compound; case; functional; Sc(center)–H(ligand) distance [angstrom]; Sc(center)–N(ligand) distance [angstrom]; angle subtended at Sc by H and N [deg]; N–Sc–N interatomic angle [deg]
gaseous ScH(NMe2)2; name: bis(dimethylamido)hydridoscandium; ωB97X-D3(BJ); 1.871; 1.973; 120; 121